Computed values

With HSE06, we obtain for the $\mathrm{Sb_{Te}}$ defect (site 3 of 4) in Cd$_{5}$ZnTe$_{6}$ in No. 146 (1-in-12 replacement) a calculated E$_{gap}$ (HOMO-LUMO) of 0.000 eV. Calculations on In$_{2}$Al$_{3}$P$_{3}$Sb$_{2}$ in No. 160 with AM05 yield a calculated E$_{gap}$ (HOMO-LUMO) of 0.000 eV.